Simulation summary

an optimally tuned hybrid (PBE-based) run on AgCdInS3 [C2221] finished: tuned share of exact exchange at short range = 27.3 %, spread of the Wannier function that it's tuned on = 2.14 Å²
an optimally tuned hybrid (PBE-based) run on elpasolite Cs2NaYF6 [Fm-3m] finished: tuned share of exact exchange at short range = 43.0 %, spread of the Wannier function that it's tuned on = 1.30 Å²
an optimally tuned hybrid (PBE-based) run on Cd₂CuGaTe₄ [I4̄2m] finished: tuned share of exact exchange at short range = 32.4 %, spread of the Wannier function that it's tuned on = 3.59 Å²
an optimally tuned hybrid (PBE-based) run on CoNbO₄ [C2/m] finished: tuned share of exact exchange at short range = 6.1 %, spread of the Wannier function that it's tuned on = 2.55 Å²
an optimally tuned hybrid (PBE-based) run on CuKNa₂O₂ [I4mm] finished: tuned share of exact exchange at short range = 26.4 %, spread of the Wannier function that it's tuned on = 2.44 Å²
an optimally tuned hybrid (PBE-based) run on ordered ZnSn₀.₅Ge₀.₅N₂ [Pmn2₁] finished: tuned share of exact exchange at short range = 20.6 %, spread of the Wannier function that it's tuned on = 1.53 Å²
an optimally tuned hybrid (PBE-based) run on MgAl2Te4 [I-4] finished: tuned share of exact exchange at short range = 38.3 %, spread of the Wannier function that it's tuned on = 2.92 Å²
an optimally tuned hybrid (PBE-based) run on Y3O4Cl [Cmcm] finished: tuned share of exact exchange at short range = 27.8 %, spread of the Wannier function that it's tuned on = 1.22 Å²
an optimally tuned hybrid (PBE-based) run on Cs₃GaO₃ [P2₁/c] finished: tuned share of exact exchange at short range = 24.2 %, spread of the Wannier function that it's tuned on = 1.75 Å²
an optimally tuned hybrid (PBE-based) run on O₂₅Ta₉V [I4̄] finished: tuned share of exact exchange at short range = 24.7 %, spread of the Wannier function that it's tuned on = 1.18 Å²
an optimally tuned hybrid (PBE-based) run on BeCd₄Se₅ [I4̄] finished: tuned share of exact exchange at short range = 33.7 %, spread of the Wannier function that it's tuned on = 2.90 Å²
an optimally tuned hybrid (PBE-based) run on Cu₂Se₈Tl₂Zr₃ [C2/m] finished: tuned share of exact exchange at short range = 28.6 %, spread of the Wannier function that it's tuned on = 2.85 Å²